Calculated properties

According to r2SCAN, trigonal ordered Ge0.25Si0.75O2 (space group P312) has a volume of 16.2 Å³/atom.
At the mBJ level, orthorhombic CaMgMnO4 (space group Fmm2) shows a largest spin moment on one atom of 2.571 μB.
At the LDA level, La2TiRuO6 (space group P4/mmm) (remark: doubtful: it includes the strain energy of another functional's geometry) shows a formation energy of -3.00 eV/atom.
According to PET-MAD-S 1.6 (machine-learned potential), rhombohedral ordered Sn0.125Si0.875 (space group R3) has a volume of 19.8 Å³/atom.
At the MACE-MPA-0+D3(BJ) (machine-learned potential) level, rhombohedral InAlO3 (space group R3m) shows an elastic constant C11 of 210.0 GPa, an elastic constant C12 of 201.3 GPa, an elastic constant C13 of 121.5 GPa, an elastic constant C33 of 229.9 GPa and an elastic constant C44 of 60.43 GPa.
According to BLYP, orthorhombic Ti2W5 (space group Fmmm) (+2% axial strain along [100] at fixed cross-section) has a density of states within about 0.2 eV of the Fermi level of 0.925 states/eV per atom, an energy relative to the unstrained cell of 7.481 meV/atom and a uniaxial stress, positive in tension of 6.745 GPa.
At the PBE level, cubic Cd2Mn2O7 (space group Fd-3m) shows a computed band gap of 0.00 eV.
According to r2SCAN+rVV10, orthorhombic BaSrZr2O6 (space group Amm2) (remark: doubtful) has a hole mass (harmonic mean over directions) of 1.337 m_e.
According to rev-vdW-DF2, monoclinic Sc2Sb2Se3Te3 (space group Cm) has a volume of 28.9 Å³/atom.
At the PBEsol level, trigonal Ga2AlAsSb2 (space group P3m1) (+1.5% biaxial strain parallel to (0001)) (remark: without LO-TO splitting) shows a highest zone-center phonon frequency of 344 cm-1.
At the SevenNet-0 (machine-learned potential) level, tetragonal In4SbAs2P (space group P-42m) (-2% biaxial strain parallel to (110)) shows an energy relative to the unstrained cell of 4.640 meV/atom and a mean in-plane stress, positive in tension of -1.241 GPa.
At the rSCAN level, trigonal HfSi3C2Ge2 (space group P3m1) (P = 6 GPa) shows a density of states within about 0.2 eV of the Fermi level of 0.396 states/eV per atom.